DFT results

According to r²SCAN, C14H8O2 (P21/c) (remark: doubtful) has an electron effective mass of 2.59 m_e. At the HLE17 level, gamma-GaSe (R3m) shows an electron effective mass of 0.18 m_e. As measured, GaSe (phase not stated) has an electron mass of 1.6 m_e (along c, indirect-gap conduction band minimum). At the LDA level, Ba₂SiO₄ (P2₁/m) (ε_biax = -2.4% in the (100) plane) shows an electron effective mass of 0.45 m_e. At the GGA-PBEsol level, K₃TaSeTe₃ (Cmc2₁) (ordering with Cm symmetry, 39% of pairs unlike) shows an electron effective mass of 0.91 m_e. At the LAK level, chalcopyrite MgSiP₂ (I4̄2d) shows an electron effective mass of 0.37 m_e. According to SOGGA, Li₂GeO₃ (Imm2) has an electron effective mass of 0.46 m_e. According to TM, Ga4Al3P3As4 (Imm2) has an electron effective mass of 0.34 m_e. At the HSE level, CsB₃S₅ (P1) shows an electron effective mass of 1.11 m_e. According to rVV10, COTe (R3m) (+2% [112̄0] uniaxial strain) (remark: doubtful) has an electron effective mass of 0.95 m_e. According to GGA-PBEsol, willemite-II Si₃N₄ (ε_biax = +1.5% in the (001) plane) has an electron effective mass of 0.57 m_e. When Si3N4 (amorphous) is measured, the electron mass is 0.5 m_e (film, approximate value). According to TASK, CuGaSi₂O₆ (R3) has an electron effective mass of 0.41 m_e. At the r²SCAN level, AuZrPO₅ (C2/c) shows an electron effective mass of 0.73 m_e. At the GGA-PBEsol level, CS₂ (Pnma) (remark: doubtful) shows an electron effective mass of 1.46 m_e. According to HSE, CsRbCa₂As₂ (P4mm) has an electron effective mass of 0.23 m_e. According to GGA-PBEsol, YVIr₂Sb₂ (Pmn2₁) has an electron effective mass of 1.15 m_e. At the r²SCAN level, La₂OS₂ (P4/nmm) shows an electron effective mass of 0.46 m_e. According to GGA-PBEsol, BeZn₃S₃Se (P3m1) has an electron effective mass of 0.19 m_e. At the r²SCAN+D3(BJ)-ATM level, hexaiodobenzene (C₆I₆) (ε_biax = -0.75% in the (001) plane) shows an electron effective mass of 0.63 m_e. According to r²SCAN+D3(BJ), VOBr₃ (Aem2) (remark: doubtful) has an electron effective mass of 3.19 m_e. According to GGA-PBEsol, La5AgS8 (I-4) (-0.8% biaxial strain in the (100) plane) has an electron effective mass of 0.68 m_e. At the r²SCAN level, In₃Ga₂AlP₆ (Pm) (at p = 3 GPa) shows an electron effective mass of 0.32 m_e. At the LDA level, Ga₆PAs₅ (C2) (+2% [100] uniaxial strain) (remark: doubtful: the gap is so narrow that the bands may be inverted) shows an electron effective mass of 0.02 m_e. At the LDA level, C₉H₅N (P1̄) (at p = 2 GPa) (remark: doubtful) shows an electron effective mass of 2.58 m_e. According to GGA-PBEsol, hexagonal La2O3 (P-3m1) (+1.5% shear strain between [1-100] and [0001]) (remark: doubtful) has an electron effective mass of 1.35 m_e. According to r²SCAN, InGaZnO₄ (R3m) has an electron effective mass of 0.22 m_e. In experiments on InGaZnO4 (amorphous), the electron mass is 0.34 m_e. At the GGA-PBEsol level, SnGeO₄ (Cm) (remark: doubtful: two programs disagree under PBEsol) shows an electron effective mass of 0.21 m_e. At the r²SCAN level, Ca₂ScAgS₄ (P2/m) (remark: doubtful) shows an electron effective mass of 0.62 m_e. According to r²SCAN, AuAlSe₂ (I4̄2d) has an electron effective mass of 0.09 m_e. At the GGA-PBEsol level, Mg₂HgBeTe₄ (P3m1) shows an electron effective mass of 0.10 m_e. At the GFN1-xTB (tight binding) level, B₄SbAsP₂ (Pm) (under +4.5% shear between [010] and [001]) shows an electron effective mass of 0.54 m_e. According to r²SCAN+SOC, CI3F3Si (C2/m) has an electron effective mass of 1.19 m_e. At the HSE level, BeMg3S4 (P-43m) shows an electron effective mass of 0.31 m_e.